{"compound": "trigonal Ga3NPAs", "space_group": "#156", "method": "PBEsol+SOC", "density of states within about 0.2 eV of the Fermi level [states/eV per atom]": 0.085}
{"compound": "orthorhombic PtNiGeSi", "space_group": "#31", "system": "+3% uniaxial strain parallel to [010]", "method": "PBE", "density of states within about 0.2 eV of the Fermi level [states/eV per atom]": 0.315, "energy relative to the unstrained cell [meV/atom]": 4.083, "uniaxial stress, positive in tension [GPa]": 3.152}
{"compound": "rhombohedral Ru2N", "space_group": "#166", "method": "SCAN", "density of states within about 0.2 eV of the Fermi level [states/eV per atom]": 1.000, "mean Fermi velocity [10⁵ m/s]": 4.616}
{"compound": "face-centered cubic palladium", "system": "at 6 GPa", "method": "PBE", "density of states within about 0.2 eV of the Fermi level [states/eV per atom]": 2.178, "mean Fermi velocity [10⁵ m/s]": 2.922}
{"compound": "CSi3", "space_group": "P3m1", "system": "+3.6% shear strain between [0001] and [1-100]", "method": "PBEsol", "density of states within about 0.2 eV of the Fermi level [states/eV per atom]": 0.251, "mean Fermi velocity [10⁵ m/s]": 5.737, "energy relative to the unstrained cell [meV/atom]": 3.452, "shear stress [GPa]": 2.159}
{"compound": "InAgTe2", "space_group": "P-421m", "method": "vdW-DF-cx", "remark": "doubtful", "density of states within about 0.2 eV of the Fermi level [states/eV per atom]": 0.233}
{"compound": "hexagonal manganese bismuth (MnBi)", "space_group": "#194", "system": "biaxially strained by +1.2% in the (0001) plane", "method": "AM05", "density of states within about 0.2 eV of the Fermi level [states/eV per atom]": 0.484, "mean Fermi velocity [10⁵ m/s]": 5.297, "spin polarisation near the Fermi level [%]": 3.42, "largest spin moment on one atom [μB]": 3.461, "mean in-plane stress, positive in tension [GPa]": 1.384, "measured": "unstrained MnBi (low-temperature phase (LTP), P63/mmc): ordered moment 3.8 μB (for Mn, low temperature, approximate, neutron scattering)"}
{"compound": "monoclinic RuRh", "space_group": "#5", "system": "biaxially strained by -1% in the (010) plane", "method": "PBE", "density of states within about 0.2 eV of the Fermi level [states/eV per atom]": 0.941}
{"compound": "orthorhombic Ti2VCN2", "space_group": "#44", "method": "LDA", "density of states within about 0.2 eV of the Fermi level [states/eV per atom]": 0.460}
{"compound": "trigonal PtSiCSn", "space_group": "#156", "system": "at 6 GPa", "method": "PBE", "density of states within about 0.2 eV of the Fermi level [states/eV per atom]": 0.329}
{"compound": "WC-type tantalum carbide", "method": "LDA", "density of states within about 0.2 eV of the Fermi level [states/eV per atom]": 0.805, "mean Fermi velocity [10⁵ m/s]": 3.774}
{"compound": "Hf2S", "space_group": "P63/mmc", "system": "at 4 GPa", "method": "PBE", "remark": "doubtful: the average over energy may be far from the value at the Fermi level itself, and can even change the other way", "density of states within about 0.2 eV of the Fermi level [states/eV per atom]": 0.399}
{"compound": "rhombohedral TiMoC", "space_group": "#160", "method": "WC", "density of states within about 0.2 eV of the Fermi level [states/eV per atom]": 0.729, "mean Fermi velocity [10⁵ m/s]": 2.630}
{"compound": "orthorhombic NbRuIrCo", "space_group": "#47", "method": "PBEsol", "density of states within about 0.2 eV of the Fermi level [states/eV per atom]": 0.806, "mean Fermi velocity [10⁵ m/s]": 4.172}
{"compound": "tetragonal GeGa2Te4", "space_group": "#119", "method": "LDA", "density of states within about 0.2 eV of the Fermi level [states/eV per atom]": 0.582}
{"compound": "tetragonal dimolybdenum nitride (Mo2N)", "space_group": "#141", "method": "r²SCAN", "density of states within about 0.2 eV of the Fermi level [states/eV per atom]": 0.648}
{"compound": "orthorhombic TaMo5", "space_group": "#65", "system": "biaxially strained by +2% in the (001) plane", "method": "RPBE", "remark": "doubtful: the average over energy may be far from the value at the Fermi level itself, and can even change the other way", "density of states within about 0.2 eV of the Fermi level [states/eV per atom]": 0.551}
{"compound": "trigonal HgBiS2", "space_group": "#156", "method": "r²SCAN", "density of states within about 0.2 eV of the Fermi level [states/eV per atom]": 0.529, "mean Fermi velocity [10⁵ m/s]": 3.217}
{"compound": "tetragonal WRuN", "space_group": "#129", "system": "-1.2% uniaxial strain parallel to [100]", "method": "vdW-DF-cx", "density of states within about 0.2 eV of the Fermi level [states/eV per atom]": 0.710}
{"compound": "Au4AgPdSn2", "space_group": "R3m", "method": "LDA", "density of states within about 0.2 eV of the Fermi level [states/eV per atom]": 0.306}
{"compound": "orthorhombic ZrTaGe2", "space_group": "#25", "system": "-1.6% uniaxial strain parallel to [010]", "method": "PBEsol", "density of states within about 0.2 eV of the Fermi level [states/eV per atom]": 0.532, "energy relative to the unstrained cell [meV/atom]": 2.901, "uniaxial stress, positive in tension [GPa]": -3.253}
{"compound": "Zr2SSe2Te", "space_group": "P3m1", "method": "PBE+D3(BJ)", "density of states within about 0.2 eV of the Fermi level [states/eV per atom]": 0.437}
{"compound": "orthorhombic Ir2NiRuAl4", "space_group": "#65", "method": "LDA", "density of states within about 0.2 eV of the Fermi level [states/eV per atom]": 0.297}
{"compound": "CoNiZnSn", "space_group": "P4mm", "system": "-2.4% biaxial strain in the (001) plane", "method": "PBE", "density of states within about 0.2 eV of the Fermi level [states/eV per atom]": 0.557, "spin polarisation near the Fermi level [%]": -4.48, "largest spin moment on one atom [μB]": 0.695, "energy relative to the unstrained cell [meV/atom]": 8.763, "mean in-plane stress, positive in tension [GPa]": -3.700}